* Ge(100)-(2×1), with one Cl on each dimer atom, etch step (*Ge)2(*GeCl)GeCl + H2O(g) + H2O(g) → (*Ge)2(*GeCl)Ge(OH) + HCl(g) + H2O(g) (H2O replacing Cl, with a second H2O as the proton's relay), 1.28 nm² cell: r2SCAN+rVV10 length of the new Ge-O bond in the product 1.78 Å